{"formula": "CF adsorbed on Ir(111), with a quarter layer of O in fcc hollows (2×2)", "case": "coverage 0.98 per nm², intact", "xc": "r²SCAN+rVV10", "remark": "at best metastable, as a reacted form is lower in r2SCAN+rVV10; a bond of the surface opens", "d_min(C_ads-Ir_surf) [Å]": 1.96, "d_min(C_ads-O_surf) [Å]": 1.25, "largest Δd(C-F) on adsorption [Å]": 0.047}